gas-phase protolysis Ti(N(CH3)2)3Cp + HCOOH → Ti(N(CH3)2)2(HCOO)Cp + HN(CH3)2 by transition-state theory with Eckart tunneling on ωB97M-V//ωB97X-D3(BJ) (remark: this method missed its lab check on rates; a lower saddle may exist; overstated, as the saddle lies below the reactants) → log₁₀ of the rate coefficient in cm³ molecule⁻¹ s⁻¹ at 100 °C in the high-pressure limit -9.8, log₁₀ of the rate coefficient in cm³ molecule⁻¹ s⁻¹ at 200 °C in the high-pressure limit -10.9, log₁₀ of the rate coefficient in cm³ molecule⁻¹ s⁻¹ at 300 °C in the high-pressure limit -11.9, log₁₀ of the rate coefficient in cm³ molecule⁻¹ s⁻¹ at 400 °C in the high-pressure limit -12.5
reaction Al(N(CH3)2)(CH3O)* → Al(N(CH3)2)* + CH3O* on Al-terminated D023-ZrAl3(110) by optB88-vdW//rev-vdW-DF2 (remark: the same calculation in rev-vdW-DF2 missed its lab check) → activation energy from the adsorbed reactant 0.79 eV